Relaxed structures from a DFT study of Ta(CH3)(NH) adsorbed on N-terminated ε-TaN(10-11)

They can include metastable forms and reference structures, such as a clean host or a free molecule. Learned potentials proposed many of the starting structures, and made any amorphous part.

A slab (CH4N49Ta49), relaxed in rev-vdW-DF2 with the first 56 atoms held:
103
Lattice="10.7408 0 0 0 10.4199 0 0 0 27.5" pbc="T T F"
N 3.712 1.023 6
N 9.083 3.628 6
N 3.712 6.233 6
N 9.083 8.838 6
Ta 5.541 0 6.553
Ta 0.17 2.605 6.553
Ta 5.541 5.21 6.553
Ta 0.17 7.815 6.553
Ta 2.224 0 6.961
N 7.594 0.559 6.961
Ta 7.594 2.605 6.961
N 2.224 3.164 6.961
Ta 2.224 5.21 6.961
N 7.594 5.769 6.961
Ta 7.594 7.815 6.961
N 2.224 8.374 6.961
Ta 9.648 0 7.369
Ta 4.277 2.605 7.369
Ta 9.648 5.21 7.369
Ta 4.277 7.815 7.369
N 0.735 1.023 7.922
N 6.106 3.628 7.922
N 0.735 6.233 7.922
N 6.106 8.838 7.922
N 5.292 1.023 8.447
N 10.662 3.628 8.447
N 5.292 6.233 8.447
N 10.662 8.838 8.447
Ta 7.12 0 9
Ta 1.75 2.605 9
Ta 7.12 5.21 9
Ta 1.75 7.815 9
Ta 3.803 0 9.408
N 9.174 0.559 9.408
Ta 9.174 2.605 9.408
N 3.803 3.164 9.408
Ta 3.803 5.21 9.408
N 9.174 5.769 9.408
Ta 9.174 7.815 9.408
N 3.803 8.374 9.408
Ta 0.486 0 9.816
Ta 5.857 2.605 9.816
Ta 0.486 5.21 9.816
Ta 5.857 7.815 9.816
N 2.315 1.023 10.369
N 7.685 3.628 10.369
N 2.315 6.233 10.369
N 7.685 8.838 10.369
N 6.872 1.023 10.894
N 1.501 3.628 10.894
N 6.872 6.233 10.894
N 1.501 8.838 10.894
Ta 8.7 0 11.447
Ta 3.33 2.605 11.447
Ta 8.7 5.21 11.447
Ta 3.33 7.815 11.447
N 0.007 5.76 11.843
N 5.39 8.376 11.839
N 0.013 0.545 11.861
Ta 0.026 2.582 11.85
N 5.384 3.166 11.86
Ta 5.401 5.203 11.873
Ta 0.014 7.804 11.854
Ta 5.388 10.414 11.858
Ta 2.066 0.006 12.267
Ta 7.438 2.603 12.27
Ta 2.06 5.204 12.263
Ta 7.437 7.807 12.275
N 3.901 1.026 12.803
N 9.279 3.613 12.784
N 3.886 6.228 12.789
N 9.27 8.842 12.791
N 8.411 1 13.338
N 3.048 3.618 13.347
N 8.432 6.187 13.338
N 3.033 8.826 13.327
Ta 4.969 2.639 13.939
Ta 10.354 5.195 13.908
Ta 4.906 7.855 13.871
Ta 10.351 10.409 13.939
Ta 6.867 0.036 14.302
N 1.632 0.579 14.327
Ta 1.506 2.595 14.275
N 7.013 3.185 14.335
N 1.626 5.766 14.334
Ta 1.506 7.784 14.262
N 6.985 8.411 14.331
Ta 6.946 5.177 14.374
Ta 3.732 0.033 14.605
Ta 9.103 2.63 14.591
Ta 3.7 5.272 14.591
Ta 9.119 7.77 14.663
N 5.374 1.022 15.161
N 0.011 3.584 15.16
N 0.024 8.754 15.159
N 5.331 6.266 15.346
N 8.069 6.544 16.101
Ta 6.411 7.663 16.204
H 8.528 5.997 16.833
C 5.746 8.454 18.103
H 4.661 8.655 18.121
H 6.256 9.392 18.384
H 5.954 7.705 18.894

A slab (CH4N49Ta49), relaxed in rev-vdW-DF2 with the first 56 atoms held:
103
Lattice="10.7408 0 0 0 10.4199 0 0 0 27.5" pbc="T T F"
N 3.712 1.023 6
N 9.083 3.628 6
N 3.712 6.233 6
N 9.083 8.838 6
Ta 5.541 0 6.553
Ta 0.17 2.605 6.553
Ta 5.541 5.21 6.553
Ta 0.17 7.815 6.553
Ta 2.224 0 6.961
N 7.594 0.559 6.961
Ta 7.594 2.605 6.961
N 2.224 3.164 6.961
Ta 2.224 5.21 6.961
N 7.594 5.769 6.961
Ta 7.594 7.815 6.961
N 2.224 8.374 6.961
Ta 9.648 0 7.369
Ta 4.277 2.605 7.369
Ta 9.648 5.21 7.369
Ta 4.277 7.815 7.369
N 0.735 1.023 7.922
N 6.106 3.628 7.922
N 0.735 6.233 7.922
N 6.106 8.838 7.922
N 5.292 1.023 8.447
N 10.662 3.628 8.447
N 5.292 6.233 8.447
N 10.662 8.838 8.447
Ta 7.12 0 9
Ta 1.75 2.605 9
Ta 7.12 5.21 9
Ta 1.75 7.815 9
Ta 3.803 0 9.408
N 9.174 0.559 9.408
Ta 9.174 2.605 9.408
N 3.803 3.164 9.408
Ta 3.803 5.21 9.408
N 9.174 5.769 9.408
Ta 9.174 7.815 9.408
N 3.803 8.374 9.408
Ta 0.486 0 9.816
Ta 5.857 2.605 9.816
Ta 0.486 5.21 9.816
Ta 5.857 7.815 9.816
N 2.315 1.023 10.369
N 7.685 3.628 10.369
N 2.315 6.233 10.369
N 7.685 8.838 10.369
N 6.872 1.023 10.894
N 1.501 3.628 10.894
N 6.872 6.233 10.894
N 1.501 8.838 10.894
Ta 8.7 0 11.447
Ta 3.33 2.605 11.447
Ta 8.7 5.21 11.447
Ta 3.33 7.815 11.447
N 5.378 3.155 11.843
N 0.02 5.771 11.839
N 0.014 0.561 11.86
Ta 0.031 2.598 11.872
Ta 5.384 5.199 11.854
Ta 0.018 7.809 11.857
N 5.384 8.36 11.861
Ta 5.397 10.396 11.85
Ta 7.43 2.599 12.263
Ta 2.066 5.202 12.275
Ta 7.436 7.821 12.267
Ta 2.068 10.418 12.269
N 3.909 1.008 12.783
N 9.257 3.623 12.789
N 3.899 6.237 12.791
N 9.271 8.841 12.803
N 8.418 1.013 13.347
N 3.061 3.582 13.338
N 8.404 6.221 13.328
N 3.041 8.815 13.338
Ta 10.339 0.034 13.938
Ta 4.984 2.59 13.907
Ta 10.276 5.25 13.871
Ta 4.981 7.804 13.939
N 1.643 0.58 14.335
N 6.996 3.161 14.333
Ta 6.877 5.179 14.262
N 1.615 5.806 14.331
Ta 1.496 7.851 14.302
N 7.002 8.394 14.328
Ta 6.877 10.41 14.275
Ta 1.575 2.572 14.373
Ta 3.733 0.025 14.591
Ta 9.07 2.666 14.591
Ta 9.102 7.848 14.605
Ta 3.748 5.165 14.663
N 5.381 0.979 15.16
N 5.394 6.149 15.159
N 0.004 8.837 15.161
N 10.701 3.66 15.346
N 2.698 3.939 16.101
Ta 1.039 5.058 16.204
H 3.158 3.393 16.833
C 0.37 5.847 18.102
H 10.02 6.013 18.126
H 0.854 6.8 18.373
H 0.61 5.109 18.894

A slab (CH4N49Ta49), relaxed in rev-vdW-DF2 with the first 56 atoms held:
103
Lattice="10.7408 0 0 0 10.4199 0 0 0 27.5" pbc="T T F"
N 3.712 1.023 6
N 9.083 3.628 6
N 3.712 6.233 6
N 9.083 8.838 6
Ta 5.541 0 6.553
Ta 0.17 2.605 6.553
Ta 5.541 5.21 6.553
Ta 0.17 7.815 6.553
Ta 2.224 0 6.961
N 7.594 0.559 6.961
Ta 7.594 2.605 6.961
N 2.224 3.164 6.961
Ta 2.224 5.21 6.961
N 7.594 5.769 6.961
Ta 7.594 7.815 6.961
N 2.224 8.374 6.961
Ta 9.648 0 7.369
Ta 4.277 2.605 7.369
Ta 9.648 5.21 7.369
Ta 4.277 7.815 7.369
N 0.735 1.023 7.922
N 6.106 3.628 7.922
N 0.735 6.233 7.922
N 6.106 8.838 7.922
N 5.292 1.023 8.447
N 10.662 3.628 8.447
N 5.292 6.233 8.447
N 10.662 8.838 8.447
Ta 7.12 0 9
Ta 1.75 2.605 9
Ta 7.12 5.21 9
Ta 1.75 7.815 9
Ta 3.803 0 9.408
N 9.174 0.559 9.408
Ta 9.174 2.605 9.408
N 3.803 3.164 9.408
Ta 3.803 5.21 9.408
N 9.174 5.769 9.408
Ta 9.174 7.815 9.408
N 3.803 8.374 9.408
Ta 0.486 0 9.816
Ta 5.857 2.605 9.816
Ta 0.486 5.21 9.816
Ta 5.857 7.815 9.816
N 2.315 1.023 10.369
N 7.685 3.628 10.369
N 2.315 6.233 10.369
N 7.685 8.838 10.369
N 6.872 1.023 10.894
N 1.501 3.628 10.894
N 6.872 6.233 10.894
N 1.501 8.838 10.894
Ta 8.7 0 11.447
Ta 3.33 2.605 11.447
Ta 8.7 5.21 11.447
Ta 3.33 7.815 11.447
Ta 0.032 2.576 11.85
N 5.375 8.378 11.84
N 0.021 0.538 11.868
N 5.388 3.159 11.853
Ta 5.399 5.2 11.863
N 0.012 5.768 11.854
Ta 0.005 7.812 11.863
Ta 5.387 10.415 11.851
Ta 2.079 0.002 12.28
Ta 7.452 2.609 12.261
Ta 2.063 5.208 12.267
Ta 7.429 7.803 12.262
N 3.905 1.018 12.806
N 9.298 3.615 12.785
N 3.891 6.223 12.788
N 9.245 8.839 12.809
N 8.432 1.011 13.321
N 3.054 3.612 13.338
N 8.442 6.199 13.344
N 3.016 8.806 13.372
Ta 4.983 2.629 13.926
Ta 10.359 5.189 13.929
Ta 4.9 7.807 13.867
Ta 10.35 10.394 13.944
Ta 6.902 0.041 14.262
N 1.645 0.576 14.336
Ta 1.524 2.588 14.275
N 7.043 3.193 14.32
Ta 6.917 5.194 14.287
N 1.633 5.773 14.336
Ta 1.453 7.784 14.277
N 6.916 8.423 14.257
Ta 9.111 2.635 14.595
Ta 3.74 5.226 14.593
Ta 3.743 0.033 14.657
Ta 9.001 7.793 14.694
N 5.432 1.036 15.121
N 0.023 3.561 15.162
N 10.709 8.745 15.171
N 5.403 6.205 15.355
N 4.729 8.851 15.785
Ta 6.455 7.653 16.234
H 3.995 8.418 16.379
C 6.858 7.49 18.356
H 7.729 6.822 18.5
H 7.113 8.453 18.832
H 6.012 7.051 18.916

A slab (CH4N49Ta49), relaxed in rev-vdW-DF2 with the first 56 atoms held:
103
Lattice="10.7408 0 0 0 10.4199 0 0 0 27.5" pbc="T T F"
N 3.712 1.023 6
N 9.083 3.628 6
N 3.712 6.233 6
N 9.083 8.838 6
Ta 5.541 0 6.553
Ta 0.17 2.605 6.553
Ta 5.541 5.21 6.553
Ta 0.17 7.815 6.553
Ta 2.224 0 6.961
N 7.594 0.559 6.961
Ta 7.594 2.605 6.961
N 2.224 3.164 6.961
Ta 2.224 5.21 6.961
N 7.594 5.769 6.961
Ta 7.594 7.815 6.961
N 2.224 8.374 6.961
Ta 9.648 0 7.369
Ta 4.277 2.605 7.369
Ta 9.648 5.21 7.369
Ta 4.277 7.815 7.369
N 0.735 1.023 7.922
N 6.106 3.628 7.922
N 0.735 6.233 7.922
N 6.106 8.838 7.922
N 5.292 1.023 8.447
N 10.662 3.628 8.447
N 5.292 6.233 8.447
N 10.662 8.838 8.447
Ta 7.12 0 9
Ta 1.75 2.605 9
Ta 7.12 5.21 9
Ta 1.75 7.815 9
Ta 3.803 0 9.408
N 9.174 0.559 9.408
Ta 9.174 2.605 9.408
N 3.803 3.164 9.408
Ta 3.803 5.21 9.408
N 9.174 5.769 9.408
Ta 9.174 7.815 9.408
N 3.803 8.374 9.408
Ta 0.486 0 9.816
Ta 5.857 2.605 9.816
Ta 0.486 5.21 9.816
Ta 5.857 7.815 9.816
N 2.315 1.023 10.369
N 7.685 3.628 10.369
N 2.315 6.233 10.369
N 7.685 8.838 10.369
N 6.872 1.023 10.894
N 1.501 3.628 10.894
N 6.872 6.233 10.894
N 1.501 8.838 10.894
Ta 8.7 0 11.447
Ta 3.33 2.605 11.447
Ta 8.7 5.21 11.447
Ta 3.33 7.815 11.447
Ta 0.016 2.596 11.846
Ta 0.024 7.807 11.849
N 5.39 8.389 11.801
Ta 5.379 0.002 11.863
N 0.016 0.555 11.861
N 5.382 3.157 11.87
Ta 5.394 5.197 11.867
N 0.008 5.767 11.853
Ta 2.075 0.009 12.278
Ta 7.431 2.604 12.269
Ta 2.066 5.202 12.261
Ta 7.454 7.803 12.256
N 3.888 1.027 12.827
N 9.265 3.623 12.789
N 3.904 6.229 12.804
N 9.293 8.835 12.792
N 8.408 1 13.341
N 8.395 6.187 13.348
N 3.055 8.795 13.313
N 3.046 3.604 13.377
Ta 5.021 7.833 13.827
Ta 10.361 0.01 13.95
Ta 4.974 2.579 13.949
Ta 10.322 5.233 13.921
N 1.613 0.62 14.296
Ta 1.473 2.612 14.259
N 6.981 3.215 14.32
Ta 6.824 5.231 14.311
N 1.591 5.789 14.279
N 7.043 8.395 14.297
Ta 6.869 10.406 14.268
Ta 1.583 7.803 14.414
Ta 9.081 2.65 14.597
Ta 9.122 7.849 14.599
Ta 3.618 5.332 14.652
Ta 3.707 10.272 14.69
N 5.36 0.926 15.16
N 10.724 3.589 15.157
N 10.722 8.806 15.194
N 5.371 6.331 15.326
N 2.73 8.945 16.078
Ta 4.109 7.51 16.445
H 2.042 9.293 16.761
C 4.785 7.088 18.458
H 5.843 7.381 18.59
H 4.699 6.013 18.695
H 4.188 7.644 19.205
